Relaxed structures from a DFT study of an O vacancy holding one H in amorphous In-W oxide (In:W = 5:1)

They can include metastable forms and reference structures, such as a clean host or a free molecule. Learned potentials proposed many of the starting structures, and made any amorphous part.

A periodic cell (HIn50O104W10, charge +1), relaxed in r2SCAN:
165
Lattice="13.1623 0 0 0 13.1623 0 0 0 13.1623" pbc="T T T"
O 6.065 3.621 0.062
O 1.671 7.276 0.066
W 11.761 1.23 0.258
In 9.529 7.431 0.474
O 11.146 5.942 0.66
O 3.158 11.955 0.704
O 8.544 11.968 0.758
In 4.535 2.416 0.859
O 3.298 4.377 1.016
W 5.395 6.752 1.129
In 7.312 10.07 1.054
O 8.159 5.895 1.249
O 6.627 8.014 1.154
W 12.428 9.873 1.222
O 6.21 0.762 1.259
O 2.158 1.807 1.313
In 1.196 3.802 1.429
O 12.504 2.636 1.551
O 3.944 7.482 1.775
In 4.984 12.342 1.834
O 11.052 0.575 1.932
O 10.807 10.35 1.868
O 12.92 8.442 2.11
In 1.854 7.515 2.192
O 5.675 5.366 2.271
O 5.64 10.434 2.25
O 7.577 3.171 2.388
O 0.026 11.194 2.35
O 0.675 5.828 2.467
In 2.094 11.329 2.507
In 9.549 12.216 2.548
W 8.169 4.819 2.665
In 11.607 6.07 2.665
O 10.175 7.615 2.685
O 4.551 2.336 2.929
O 2.325 9.339 3.048
O 9.889 4.578 3.145
O 8.303 10.31 3.124
In 3.982 4.342 3.221
O 3.421 12.73 3.236
In 6.943 1.383 3.316
In 2.463 1.488 3.393
In 12.125 1.765 3.378
O 1.907 3.546 3.441
O 8.798 0.482 3.828
In 10.054 9.306 3.849
O 6.052 12.693 3.867
O 0.56 0.716 4.107
O 7.469 5.532 4.136
O 3.101 6.065 4.162
In 6.484 10.604 4.155
O 10.589 11.526 4.28
O 12.185 4.978 4.351
In 1.087 5.2 4.591
In 12.631 11.335 4.613
O 1.54 11.452 4.85
In 2.826 9.558 5.033
O 11.07 2.077 5.068
O 6.576 2.343 5.118
O 12.209 9.297 5.107
O 4.376 8.074 5.244
In 4.451 12.844 5.226
In 10.635 4.127 5.33
O 0.892 7.284 5.257
O 4.566 10.72 5.3
O 3.015 1.15 5.444
O 4.476 4.343 5.367
In 10.088 0.227 5.54
In 6.775 4.334 5.76
W 4.178 6.383 5.795
O 9.458 8.783 5.794
O 7.082 9.869 6.072
In 1.139 0.112 6.166
O 8.838 4.161 6.182
O 1.486 4.069 6.271
O 12.082 12.658 6.281
W 13.075 8.269 6.411
O 5.822 6.12 6.482
In 3.236 2.917 6.732
O 1.633 9.335 6.674
O 11.842 7.042 6.804
O 5.836 12.62 6.849
In 6.865 1.455 6.94
O 8.698 0.536 7.013
O 3.068 6.508 7.147
W 8.602 9.525 7.173
In 5.437 10.471 7.313
O 11.318 4.113 7.38
O 4.756 1.618 7.536
O 1.463 1.691 7.567
In 0.069 3.306 7.604
O 9.733 10.848 7.604
O 6.984 3.474 7.801
O 12.444 9.747 7.778
O 3.686 11.983 7.769
O 0.983 12.151 8.054
In 9.121 3.792 8.211
O 0.527 7.752 8.332
In 11.918 11.788 8.308
O 3.721 4.09 8.438
O 8.473 8.24 8.356
In 2.267 10.428 8.362
O 4.155 9.362 8.495
O 7.268 10.697 8.509
W 4.833 0.039 8.637
In 11.616 5.835 8.704
In 8.469 12.508 8.807
O 0.458 4.952 8.926
O 6.619 0.508 9.001
In 2.389 5.66 9.011
O 10.407 13.059 9.011
In 5.704 4.542 9.055
O 9.519 5.613 9.131
O 5.958 6.539 9.33
O 12.759 2.354 9.419
In 1.228 0.686 9.485
O 11.139 7.788 9.462
W 12.605 8.764 9.511
O 3.474 0.852 9.552
O 9.759 2.913 9.982
In 7.925 6.976 10.076
In 4.764 8.082 10.124
O 1.198 9.914 10.081
O 5.086 11.883 10.06
O 11.795 10.323 10.161
O 12.643 12.957 10.221
In 11.098 1.364 10.275
O 2.951 7.042 10.513
O 5.481 3.259 10.649
O 7.509 4.644 10.573
In 6.794 10.607 10.668
In 3.579 2.593 10.769
O 2.521 4.405 10.818
O 6.674 8.617 10.805
In 0.326 3.715 10.926
O 11.874 5.225 10.899
O 0.083 7.839 11.043
O 8.356 11.929 11.016
O 1.581 1.935 11.216
In 9.861 4.755 11.212
O 2.06 12.28 11.295
In 0.077 11.432 11.432
O 7.368 1.569 11.535
O 3.86 9.439 11.614
O 9.183 6.686 11.706
In 1.972 8.656 11.657
W 7.15 3.328 11.849
In 3.946 11.473 11.877
O 12.021 2.523 12.159
H 11.407 8.883 12.18
O 4.079 1.258 12.39
In 2.855 5.628 12.449
In 9.991 11.129 12.363
O 10.397 0.545 12.474
In 12.663 6.435 12.537
O 8.749 3.66 12.641
O 4.931 6.319 12.609
O 6.003 11.394 12.669
In 7.302 13.098 12.704
In 2.084 0.584 12.824
O 0.773 4.746 12.777
O 13.088 0.055 13.138
O 11.576 8.501 13.051
O 8.839 9.352 13.061
O 0.578 10.153 13.059

A periodic cell (HIn50O104W10, charge +1), relaxed in HSE06:
165
Lattice="13.1623 0 0 0 13.1623 0 0 0 13.1623" pbc="T T T"
O 1.681 7.286 0.038
O 6.086 3.633 0.06
W 11.769 1.233 0.239
In 9.534 7.417 0.46
O 11.167 5.979 0.674
O 3.164 11.963 0.713
O 8.526 11.953 0.756
In 4.541 2.466 0.867
O 3.281 4.365 1.027
In 7.296 10.054 1.072
W 5.345 6.754 1.19
O 6.571 8.005 1.227
W 12.404 9.9 1.199
O 6.204 0.75 1.273
O 2.105 1.8 1.324
O 8.177 5.891 1.27
In 1.185 3.795 1.437
O 12.482 2.632 1.548
O 3.896 7.467 1.838
O 11.059 0.554 1.905
O 10.794 10.351 1.864
In 4.958 12.368 1.856
In 1.805 7.563 2.146
O 12.912 8.475 2.07
O 5.634 5.364 2.305
O 5.649 10.479 2.256
O 0.011 11.196 2.334
O 7.61 3.153 2.381
O 0.681 5.865 2.493
In 2.068 11.346 2.508
In 9.568 12.195 2.523
W 8.213 4.792 2.655
In 11.617 6.088 2.677
O 10.19 7.619 2.697
O 4.519 2.345 2.921
O 2.301 9.359 3.047
O 9.923 4.557 3.129
O 8.285 10.312 3.126
O 3.393 12.736 3.24
In 6.977 1.367 3.314
In 3.97 4.329 3.267
In 2.451 1.502 3.392
In 12.104 1.732 3.353
O 1.898 3.564 3.438
O 8.805 0.437 3.806
In 10.006 9.296 3.841
O 6.032 12.717 3.887
O 0.56 0.778 4.123
O 7.505 5.488 4.114
O 3.121 6.026 4.233
In 6.484 10.642 4.156
O 10.588 11.5 4.269
O 12.181 5.015 4.371
In 1.084 5.203 4.605
In 12.608 11.29 4.641
O 1.498 11.469 4.838
O 11.034 2.063 5.021
In 2.823 9.563 5.02
O 6.641 2.338 5.11
O 12.23 9.276 5.142
In 4.43 12.848 5.227
In 10.661 4.109 5.336
O 0.904 7.265 5.317
O 4.336 8.068 5.291
O 4.548 10.73 5.292
O 3.01 1.151 5.443
O 4.498 4.314 5.412
In 10.075 0.214 5.523
In 6.806 4.325 5.754
W 4.195 6.372 5.818
O 9.429 8.801 5.787
In 1.116 0.127 6.143
O 7.069 9.886 6.06
O 8.869 4.177 6.19
O 1.505 4.069 6.278
O 12.063 12.65 6.268
O 5.863 6.128 6.423
W 13.093 8.264 6.44
In 3.248 2.912 6.742
O 1.64 9.356 6.661
O 11.86 7.057 6.842
O 5.805 12.617 6.849
In 6.864 1.441 6.934
O 8.679 0.487 6.988
O 3.138 6.461 7.203
W 8.579 9.527 7.169
In 5.429 10.473 7.292
O 11.352 4.121 7.374
O 4.769 1.61 7.528
O 1.445 1.693 7.55
In 0.096 3.332 7.621
O 9.717 10.82 7.615
O 7 3.469 7.787
O 12.454 9.764 7.8
O 3.689 11.98 7.794
O 0.987 12.166 8.032
In 9.125 3.812 8.207
O 0.55 7.791 8.342
O 8.453 8.236 8.335
In 2.264 10.434 8.344
In 11.934 11.8 8.3
O 3.727 4.042 8.489
O 4.16 9.373 8.478
O 7.258 10.697 8.489
W 4.836 0.032 8.635
In 11.625 5.834 8.709
In 8.475 12.494 8.801
O 0.473 4.966 8.945
O 6.621 0.488 8.982
In 2.414 5.626 9.04
O 10.412 13.048 9.007
In 5.725 4.511 9.06
O 9.534 5.619 9.125
O 5.969 6.505 9.341
O 12.771 2.369 9.421
In 1.234 0.706 9.46
O 3.491 0.866 9.535
O 11.169 7.795 9.461
W 12.615 8.778 9.518
O 9.786 2.913 9.946
In 7.921 6.982 10.067
In 4.773 8.079 10.073
O 1.221 9.919 10.071
O 5.08 11.904 10.067
In 11.113 1.365 10.246
O 11.83 10.322 10.187
O 12.664 12.957 10.194
O 2.986 7.03 10.492
O 7.527 4.599 10.55
In 6.772 10.617 10.648
O 5.49 3.258 10.666
O 6.665 8.63 10.748
In 3.584 2.604 10.753
In 0.329 3.712 10.942
O 2.518 4.405 10.856
O 11.868 5.217 10.903
O 0.096 7.839 11.034
O 8.338 11.912 11.004
O 1.594 1.932 11.186
In 9.85 4.75 11.183
O 2.087 12.29 11.317
In 0.122 11.447 11.404
O 7.358 1.559 11.575
In 1.995 8.622 11.605
O 3.858 9.433 11.581
O 9.161 6.668 11.696
W 7.155 3.316 11.851
In 3.941 11.447 11.893
O 12.048 2.52 12.156
H 11.408 8.91 12.171
O 4.059 1.331 12.414
In 9.96 11.099 12.362
O 10.408 0.58 12.46
In 2.847 5.616 12.481
In 12.652 6.437 12.517
O 8.754 3.656 12.615
O 5.994 11.383 12.646
O 4.896 6.327 12.676
In 7.282 13.074 12.713
In 2.096 0.61 12.817
O 0.76 4.756 12.795
O 11.569 8.514 13.033
O 0.531 10.188 13.04
O 13.089 0.069 13.111
O 8.804 9.317 13.094
